| compound | space group | case | theory | remark | result |
|---|---|---|---|---|---|
| H_i defect in amorphous In-Sn-Zn oxide, cation ratio In:Sn:Zn = 1:1:1 | - | site-averaged | r2SCAN meta-GGA | a learned potential made the glass; not checked against measurements | minimum single-hop proton migration barrier to another O, q = +1 0.67 eV |
| gaseous Cr(CO)4(NMe3)⁻ | - | doublet, anion of: tetracarbonyl(trimethylamine)chromium | ωB97X-D3(BJ) | - | zero-point energy 4.266 eV |
| acid attack by aqueous H3O⁺ on the silicon nitride model cluster Si(NHSiH3)2(NH2)-NHSiH3 with hydrolysis of its Si–N bond | - | 3 added explicit waters, c(etchant) = 1 mol/L, associative path instead of the lowest path located | ωB97M-V/C-PCM//B3LYP-D4 | this method missed its lab check; rough, as a constrained structure stands in for a saddle; ωB97M-V's Si-N barriers are far below those from measured etch rates | Gibbs free energy barrier at 25 °C (largest rise from the reactants or any preceding minimum) 45.5 kJ/mol |
| the transition state of the gas-phase ligand exchange MoO2(acac)2 + BH3 → MoH(O)2(acac) + BH2OC(CH3)(CHC(CH3)(O)) | - | singlet path, step 1 of 2; acac: acetylacetonate | ωB97X-V | - | r(Mo–O) of the scissile bond 2.16 Å; Mayer bond order (MBO) of the Mo–O bond cleaved during the reaction 0.57; r(B–H) of the scissile bond 1.23 Å; Mayer bond order (MBO) of the B–H bond cleaved during the reaction 0.79; Mo–H distance (bond formed in the reaction) 2.24 Å; Mo–H Mayer BO (bond made in the reaction) 0.22 |
| In-Ga-O in the amorphous phase (In:Ga at. ratio 1:2) | - | hydroxyl's O at interstitial H (charge +1) | r2SCAN with a full core hole | such values missed their lab check; a learned potential made the glass; some sites aren't minima in HSE06; some sites include a lasting rearrangement of the glass | onset energy E_onset of the O K absorption edge at 0.25 Mb (average of 32 site values, 1 eV broadening, calibrated against the measured ZnO peak) 533.73 eV; min E_onset of the O K edge (32 sites, σ_abs = 0.25 Mb, broadening 1 eV, aligned to exp. ZnO peak) 533.07 eV; onset energy E_onset of the O K absorption edge at 0.25 Mb (largest of 32 site values, 1 eV broadening, calibrated against the measured ZnO peak) 534.59 eV; 1σ scatter of the O K-edge XAS onset over 32 sites 0.42 eV; mean O K-edge absorption onset over the 7 sites bonded to 2 Ga (cross-section threshold 0.25 Mb, 1 eV broadening, calibrated to the measured ZnO peak) 534.20 eV; mean O K-edge onset energy of the 7 sites coordinated by 2 In and 1 Ga (at a cross section of 0.25 Mb, 1 eV broadening, aligned to the experimental ZnO peak) 533.52 eV |
| Zr-doped MgZnO2 (Pmc2₁), 12.5% Zr_Zn, 2.6×10²¹ cm⁻³ | - | ordered-alloy model without spin-orbit coupling, periodic arrangement of neutral dopant atoms, undoped bulk r2SCAN cell dimensions | LAK on r2SCAN geometries | not checked against measurements; the host is distorted throughout the cell; the conduction band edge is ill-defined | doping-induced shift of the lowest level of the split conduction band edge -1.468 eV; Bloch spectral weight of the lowest-lying level of the split CB edge 32 %; doping-induced shift of the second-lowest level of the split conduction band edge 1.263 eV; Bloch spectral weight of the next-to-lowest level of the split CB edge 46 % |
| clean W(110) | - | Ta atom (in C8H24N4Ta; bonded to 4 N, and to W of the surface) of the adsorbed product of the step Ta(NMe2)5 → Ta(NMe2)4* + NMe2*, coverage 0.88 × 10¹⁴ cm⁻² | PBEsol ΔSCF on r2SCAN+rVV10 geometries | its lab check passed, but had no case like this; its calibration, in a metal, may not carry over; the product may have lower forms; less sure for a transition metal in a compound | Ta 4f7/2 binding energy (referenced to the Fermi level, calibrated to one measured line) 23.65 eV |
| amorphous phase of In-Ga-Zn-O with 1:3:2 cation stoichiometry | - | Ga atom (bonded to 4 O; to 5 O without the defect; 3.25 Å from the defect) at an O vacancy holding one H (charge +1; as H on metal; the missing O was bonded to 2 In, 1 Ga and 1 Zn; nearest metals In at 2.0 Å, Zn at 2.1 Å, In at 2.4 Å, Ga at 3.0 Å and Ga at 3.3 Å) | r2SCAN meta-GGA | not checked against measurements; a learned potential made the glass; without the cell's charged background, about 0.2 eV higher per unit of positive charge; with the core hole its sign may differ | Ga 1s binding energy shift in the initial-state approximation, relative to the Ga mean in the pristine film 0.24 eV; change in the atom's initial-state Ga 1s binding energy on introducing the defect 0.31 eV |
| interstitially incorporated Bi in amorphous Ni60Nb40 | - | relaxed from the largest voids, site-averaged | r2SCAN meta-GGA | not checked against measurements; a learned potential made the glass | solution energy referenced to bulk Bi 2.02 eV |
| gaseous ZrF4(SMe2) | - | name: (dimethyl sulfide)tetrafluorozirconium | G0W0@ωB97X-D3(BJ)//ωB97X-D3(BJ) | not checked against measurements | ionization energy of occupied level 7, counted from the highest, degenerate levels grouped 15.1 eV; ionization energy of occupied level 8, counted from the highest, degenerate levels grouped 15.2 eV; ionization energy of occupied level 9, counted from the highest, degenerate levels grouped 15.7 eV; ionization energy of occupied level 10, counted from the highest, degenerate levels grouped 15.7 eV; ionization energy of occupied level 11, counted from the highest, degenerate levels grouped 15.9 eV; ionization energy of occupied level 12, counted from the highest, degenerate levels grouped 16.4 eV |
| cubic diamond (C) | - | Ti_C, charge +1, spin 1/2, about C1 symmetry, nucleus: Ti with 12 C at 1.81 to 2.61 Å, part of the defect and with the most spin | DD-PBE0 on HSE06 geometries | - | spin density integrated over the atom's Voronoi cell 0.192 electrons |
| missing aluminum atom near the interface of Al0.25Ga0.75N coherently grown on GaN(0001) | - | interface 2: N-polar GaN(000-1) in contact with Al0.25Ga0.75N, site 6.1 Å into Al0.25Ga0.75N with 4 N neighbours | TASK | one site in one model; the defect moves or rebonds away from this site; the same calculation in HSE06 missed its lab check | U_eff = E(q+1) + E(q−1) − 2E(q) at q = +3 1.17 eV |
| hydroxylated rutile SnO2(110) at terminal and bridging OH coverages of 4.7 and 4.7 per nm² | - | reaction O-SnMe3* + H2O → O-SnMe2(OH)* + CH4 (co-reactant's ligand exchange; following O-H* + SnMe4 → O-SnMe3* + CH4; the grafted Sn is bonded to one O of the surface), lateral cell area of 1.29 nm² | HSE06-D3(BJ)//r2SCAN+rVV10 | not checked against measurements; other bonds change too; sensitive to the slab's thickness | energy of reaction between isolated reactants and isolated products -0.86 eV; energy change from separated reactants to products still adsorbed on the surface -1.09 eV; product desorption energy 0.23 eV |
| corundum (Al2O3) | - | As_O, total spin moment of 0 μB in the +3 charge state and 1 μB in the +2 charge state, with a metastable structure in the +2 charge state | HSE06 + one-dimensional multiphonon theory | it has rearranged away from the named sites; one charge is never the lowest (negative U); from an extrapolated curve; other routes probably dominate; depends on where the coupling is taken; such values missed their lab check badly, and real capture can be far faster | direct MPE electron capture cross section at 300 K (initial charge +3) 1.1e-18 cm²; direct MPE electron capture cross section at 150 K (initial charge +3) 3.8e-19 cm²; direct MPE electron capture cross section at 450 K (initial charge +3) 4.3e-18 cm²; direct multiphonon electron capture coefficient at 300 K for the defect in charge state +3 2.1e-11 cm³/s; local Arrhenius activation energy of the electron-capture cross-section σ_n at about 300 K, trap charge +3 before capture 0.07 eV |
| Au | Fm-3m | self-supporting film (orientation (111), thickness 1.19 nm), 5 atomic planes, ordered array of 6.8 O adatoms per nm² on the upper surface | r2SCAN meta-GGA | partly reconstructed from the ideal cut; the adsorbed layer is unstable against desorbing as molecules | separation of atomic planes 1 and 2 from the top after relaxation 2.648 Å; separation of atomic planes 2 and 3 from the top after relaxation 2.389 Å; separation of atomic planes 3 and 4 from the top after relaxation 2.368 Å |
| ZrSi2 | Cmcm | bound B–vacancy pair, with the vacancy on the Si site,, lowest-energy Si site, B coordinated by 2 Si | r2SCAN meta-GGA | - | Bader charge on B -1.54 e; boron atomic volume V from Bader partitioning 15.6 Å3 |
| dimerized Ge(100)-(2×1) slab with one Ge–SH and one Ge–H bond per dimer (all Ge–SH on the same side of the row) | - | band of the Hf-Cl stretch of Cl bonded to Hf (the lower in wavenumber of 2 such; one mode per cell) at the reacting site after the step S-H* + HfCl4 → S-HfCl3* + HCl, A_cell = 1.3 nm² | rev-vdW-DF2 | not checked against measurements; the product may have lower forms | infrared band strength per cell for out-of-plane polarisation 0.7 km/mol |
| Zn2SnO4 (P4122) with substitutional W_Sn on 6.25% of Sn sites, 7.7×10²⁰ /cm³ | - | non-SOC calculation, ordered array of neutral impurities, host at its undoped r2SCAN lattice constants | r2SCAN meta-GGA | not checked against measurements | theoretical undoped band-gap energy E_g0 2.006 eV |
| (2×1)-reconstructed Si0.5Ge0.5(100) with each dimer atom capped by a single Cl | - | O atom (bonded to 2 Si of the surface; one of 2 alike) of reacted O2 (split into 2 × O (on Si)), coverage 0.82 × 10¹⁴ cm⁻² | PBEsol ΔSCF on r2SCAN+rVV10 geometries | one random arrangement of the alloy; other products may be lower | O 1s BE (vs. E_vac of the adsorbate-free surface, one-point calibration to experiment) 537.12 eV |
| diffusion of the F interstitial or interstitialcy along the Σ5 (310)[001] symmetric tilt grain boundary in rock-salt TiN | - | - | RPBE | not checked against measurements | migration energy along [001] 1.98 eV |
| β-Si3N4(0001) slab with 6.0 NH2 and 6.0 NH surface sites per nm² | - | reaction N-InMe2* + N2H4 → N-InMe(NHNH2)* + CH4 (co-reactant's ligand exchange; following N-H* + InMe3 → N-InMe2* + CH4; the grafted In is bonded to one N and two NH2 of the surface), lateral cell size 1.50 nm² | RPBE//r2SCAN+rVV10 | r2SCAN+rVV10 missed its lab check on barriers | transition-state energy relative to the separated reactants 1.30 eV; backward activation energy from the adsorbed product complex 1.67 eV |
| TiSi2 deposited by thermal ALD (Ti(CH3)Cl3 pulse, then SiH4 pulse) on Si/Ti-terminated C54-TiSi2(131) (axes a < b < c) | - | doses: 10 Pa for 2 s then 100 Pa for 10 s, with 5 s purges | a mean-field microkinetic model on optB88-vdW//rev-vdW-DF2 (worse than guessing on published processes) | this model missed its lab check; growth from the precursor alone may be false; the model has no sink for the precursor's carbon, so any that stays limits growth; saturation is unsure, as dense layers rebuild the surface; no growth of TiSi2, with solid C favoured; that may be false, as this functional puts deposition too far uphill | net growth per cycle (GPC) of Si at 200 °C 0.0057 atoms/nm²; net growth per cycle (GPC) of Ti at 200 °C 0.00 atoms/nm²; net growth per cycle (GPC) of Si at 300 °C 0.00 atoms/nm²; net growth per cycle (GPC) of Ti at 300 °C 0.00 atoms/nm²; net growth per cycle (GPC) of Si at 400 °C 0.00 atoms/nm²; net growth per cycle (GPC) of Ti at 400 °C 0.00 atoms/nm² |
| SiH4* → SiH3* + H* over Si-terminated NiSi2(111) in the presence of 7.8 CO per nm² | - | lateral cell area: 1.15 nm² | harmonic transition-state theory on optB88-vdW//rev-vdW-DF2 | the same calculation in rev-vdW-DF2 missed its lab check on clean surfaces' barriers; the layer has a lower arrangement that the search missed; counts from the reactant's rearranged layer; the top may be too high, as its layer is in a higher form than the reactant's; the layer is metastable; only an estimate, as no saddle converged | log10 of the reactive sticking probability at 300 °C, assuming no blocking by the layer -5.1 |
| α-cristobalite SiO2(101) with 4.9 single silanols per nm² | - | reaction O-Hf(C5H5)2Me* + H2O → O-Hf(C5H5)2(OH)* + CH4 (co-reactant's ligand exchange; following O-H* + HfCp2Me2 → O-Hf(C5H5)2Me* + CH4; the grafted Hf is bonded to one O of the surface), 1.63 nm² cell | r2SCAN+rVV10 | the saddle may be that of another motion | ΔE_ZPE of the intrinsic activation barrier (adsorbed state → TS) -0.06 eV; ZPE(TS) − ZPE(separated reactants) 0.06 eV |